## amorphous InGaZnO_x (In/Ga/Zn molar ratio 2/1/1), In atom (neighbours O at 2.06, 2.07, 2.08, 2.13 and 2.50 Å; nearest metal Ga at 3.11 Å; 2.34 Å from the defect) at an O vacancy (charge +1; the missing O was bonded to 3 In and 1 Zn; nearest metals In at 2.0 Å, Zn at 2.1 Å, In at 2.3 Å, In at 2.3 Å and In at 3.7 Å)
HSE06 on r2SCAN geometries results
remark: a learned potential made the glass; it may ionize in a larger cell; this form is never the stable one in HSE06
spin-up minus spin-down s-electron count in the atomic PAW sphere: 0.011 electrons
p contribution to the atom's net spin in its projector augmented-wave (PAW) sphere: 0.007 electrons
on-site d spin population (PAW sphere): 0.003 electrons

## amorphous InGaZnO_x (In/Ga/Zn molar ratio 3/1/2), Ga atom (neighbours O at 1.83, 1.83 and 1.86 Å; nearest metal In at 2.78 Å; 1.79 Å from the defect) with the most spin in its sphere at an O vacancy (charge +1; the missing O was bonded to 1 In, 1 Ga and 2 Zn; nearest metals Ga at 1.8 Å, In at 2.0 Å, Zn at 2.6 Å, Zn at 2.8 Å and Zn at 2.9 Å)
LAK on r2SCAN geometries results
remark: a learned potential made the glass; the structure isn't a minimum in HSE06; this form is never the stable one in HSE06
spin-up minus spin-down s-electron count in the atomic PAW sphere: 0.073 electrons
p contribution to the atom's net spin in its projector augmented-wave (PAW) sphere: 0.098 electrons
on-site d spin population (PAW sphere): 0.012 electrons

## amorphous InGaZnO4 of low density (4.75 g/cm³), In atom (neighbours O at 2.09, 2.14 and 2.31 Å; nearest metal Ga at 3.15 Å; 3.17 Å from the defect) with the most spin in its sphere at an O vacancy holding one H (charge 0; as H on metal; the missing O was bonded to 2 In and 1 Ga; nearest metals Ga at 1.6 Å, In at 2.3 Å, In at 3.2 Å, Ga at 3.3 Å and In at 3.6 Å)
DFT-r2SCAN results
remark: a learned potential made the glass; this form is never the stable one in HSE06
spin-up minus spin-down s-electron count in the atomic PAW sphere: 0.241 electrons
p contribution to the atom's net spin in its projector augmented-wave (PAW) sphere: 0.065 electrons
on-site d spin population (PAW sphere): 0.002 electrons

## amorphous gallium zinc oxide with an atomic Ga:Zn ratio of 2:1, O atom (neighbours Ga at 1.86 Å (which has 4 O), Ga at 1.88 Å (4 O), Ga at 2.01 Å (4 O); 2.49 Å from the defect) at an O vacancy (charge +1; the missing O was bonded to 3 Ga; nearest metals Ga at 1.8 Å, Ga at 1.9 Å, Ga at 2.7 Å, Ga at 3.4 Å and Zn at 3.4 Å)
DFT-r2SCAN results
remark: a learned potential made the glass; this form is never the stable one in HSE06
spin-up minus spin-down s-electron count in the atomic PAW sphere: 0.007 electrons
p contribution to the atom's net spin in its projector augmented-wave (PAW) sphere: 0.031 electrons

## amorphous InGaZnO_x (In/Ga/Zn molar ratio 1/3/2), H atom (neighbours Ga at 1.62 Å (which has 3 O); nearest O at 2.58 and 2.60 Å) at an O vacancy holding one H (charge 0; as H on metal; the missing O was bonded to 1 In and 3 Ga; nearest metals Ga at 1.7 Å, In at 2.2 Å, Ga at 2.3 Å, Ga at 2.4 Å and Ga at 3.0 Å)
DFT-r2SCAN results
remark: a learned potential made the glass; this form is never the stable one in HSE06
spin-up minus spin-down s-electron count in the atomic PAW sphere: 0.024 electrons

## amorphous In-Ga-Zn oxide (In:Ga:Zn = 1:3:6), Ga atom (neighbours O at 1.82, 1.84 and 1.88 Å; nearest metal Ga at 2.72 Å; 2.82 Å from the defect) with the most spin in its sphere at an O vacancy holding one H (charge 0; as H on metal; the missing O was bonded to 1 Ga and 3 Zn; nearest metals Ga at 1.8 Å, Zn at 1.9 Å, Zn at 2.4 Å, Zn at 2.7 Å and Ga at 2.9 Å)
DFT-r2SCAN results
remark: a learned potential made the glass; it may ionize in a larger cell; this form is never the stable one in HSE06
spin-up minus spin-down s-electron count in the atomic PAW sphere: 0.066 electrons
p contribution to the atom's net spin in its projector augmented-wave (PAW) sphere: 0.064 electrons
on-site d spin population (PAW sphere): 0.016 electrons

## amorphous In-Ga-Zn oxide (In:Ga:Zn = 1:1:2), O atom (neighbours Zn at 1.90 Å (which has 3 O), Zn at 2.01 Å (4 O), Zn at 2.05 Å (4 O), In at 2.26 Å (5 O); 2.4 Å from the defect) at an O vacancy (charge +1; the missing O was bonded to 1 In, 1 Ga and 2 Zn; nearest metals Zn at 1.8 Å, Zn at 2.1 Å, In at 2.1 Å, Ga at 2.4 Å and Zn at 3.5 Å)
HSE06 on r2SCAN geometries results
remark: a learned potential made the glass; it may ionize in a larger cell; this form is never the stable one in HSE06
spin-up minus spin-down s-electron count in the atomic PAW sphere: 0.009 electrons
p contribution to the atom's net spin in its projector augmented-wave (PAW) sphere: 0.067 electrons

## amorphous Ga-Zn oxide (Ga:Zn = 1:1), Zn atom (neighbours O at 1.88, 1.96 and 2.08 Å; nearest metal Ga at 2.58 Å; 2.09 Å from the defect) at an O vacancy (charge +1; the missing O was bonded to 2 Ga and 1 Zn; nearest metals Ga at 1.5 Å, Ga at 2.0 Å, Zn at 2.1 Å, Ga at 3.3 Å and Ga at 3.4 Å)
HSE06 on r2SCAN geometries results
remark: a learned potential made the glass; this form is never the stable one in HSE06
spin-up minus spin-down s-electron count in the atomic PAW sphere: 0.052 electrons
p contribution to the atom's net spin in its projector augmented-wave (PAW) sphere: 0.062 electrons
on-site d spin population (PAW sphere): 0.018 electrons

## amorphous InGaZnO_x (In/Ga/Zn molar ratio 4/2/3), O atom (neighbours Ga at 2.05 Å (which has 5 O), In at 2.08 Å (5 O), In at 2.14 Å (4 O); 2.84 Å from the defect) at an O vacancy (charge +1; the missing O was bonded to 3 In; nearest metals In at 1.9 Å, In at 2.2 Å, In at 2.3 Å, Ga at 3.0 Å and Zn at 3.1 Å)
DFT-r2SCAN results
remark: a learned potential made the glass; it may ionize in a larger cell; this form is never the stable one in HSE06
spin-up minus spin-down s-electron count in the atomic PAW sphere: 0.005 electrons
p contribution to the atom's net spin in its projector augmented-wave (PAW) sphere: 0.053 electrons